First-principles data

Calculations on TaMo$_2$WS$_8$ (space group Imm2) with MACE-MPA-0 (machine-learned potential) (remark: doubtful: it includes the strain energy of another functional's geometry) yield a mixing energy relative to TaMoS$_4$ and MoWS$_4$ in the P$\bar{6}$m2 structure of 3.425 meV atom⁻¹.